In3Ga3As2Sb4 in Pmm2, no. 25, Al replacing Ga (site 1 of 3), on 1 of 6 sublattice sites
functional: r²SCAN
unit-cell parameter a: 4.382 angstrom
lattice constant b: 4.383 angstrom
unit cell dimension c: 18.61 angstrom
average of the 4 shortest interatomic distances from the doping site: 2.673 angstrom
relative variation of the volume per atom: -0.006 %

Zr8In2C3N3 in P-3m1, W substituting for Zr (next to 6 C), 1 in 24
functional: r²SCAN
unit-cell parameter a: 3.309 angstrom
unit cell dimension c: 25.41 angstrom
average of the 6 shortest interatomic distances from the doping site: 2.290 angstrom
relative variation of the volume per atom: -1.188 %

Ca6Al2O in C2/m, no. 12, S replacing O, on 1 of 4 sublattice sites
functional: r²SCAN
unit-cell parameter a: 12.06 angstrom
lattice constant b: 7.168 angstrom
unit cell dimension c: 7.246 angstrom
average of the 6 shortest interatomic distances from the doping site: 2.663 angstrom
relative variation of the volume per atom: 4.154 %

In2GaTe3 in P-3m1, no. 164, Si replacing Ga, on 1 of 4 sublattice sites
functional: r²SCAN
unit-cell parameter a: 4.341 angstrom
unit cell dimension c: 10.52 angstrom
average of the 6 shortest interatomic distances from the doping site: 2.943 angstrom
relative variation of the volume per atom: -0.419 %

KBaTa2O6 in Fm-3m, no. 225
functional: r²SCAN
unit-cell parameter a: 8.084 angstrom

Ni15In4Sn in P4/mmm, no. 123, Ga replacing In (site 2 of 2), Ga doping level: 12.5%
functional: PBEsol
unit-cell parameter a: 3.673 angstrom
unit cell dimension c: 18.28 angstrom
average of the 12 shortest interatomic distances from the doping site: 2.529 angstrom
relative variation of the volume per atom: -1.156 %

Al4CN2O in I-42m, no. 121
functional: r²SCAN
unit-cell parameter a: 4.391 angstrom
unit cell dimension c: 8.960 angstrom

Sc8In4Al4ON15 in R3m, no. 160
functional: r²SCAN
unit-cell parameter a: 6.266 angstrom
unit cell dimension c: 30.81 angstrom

Heusler MnCo2Si, As replacing Mn, on 1 of 8 sublattice sites
functional: r²SCAN
unit-cell parameter a: 5.601 angstrom
average of the 8 shortest interatomic distances from the doping site: 2.379 angstrom
relative variation of the volume per atom: 0.915 %

cubic K3Bi in Fm-3m, no. 225, Sb replacing Bi, on 1 of 8 sublattice sites
functional: r²SCAN
unit-cell parameter a: 8.585 angstrom
average of the 8 shortest interatomic distances from the doping site: 3.687 angstrom
relative variation of the volume per atom: -0.660 %

V2Mo, (110) film, about 11 Å thick
functional: PBEsol
unit-cell parameter a: 4.259 angstrom
lattice constant b: 9.026 angstrom
mean NN distance: 2.537 angstrom
thickness d from the bottommost to the topmost atom: 8.525 angstrom

Sr4PbTe5 in I4/mmm
functional: HSE06
unit-cell parameter a: 4.709 angstrom
unit cell dimension c: 33.38 angstrom
ρ_calc: 5.365 g/cm3
mean NN distance: 3.313 angstrom
average distance d_avg from Sr to the 6 nearest atoms: 3.336 angstrom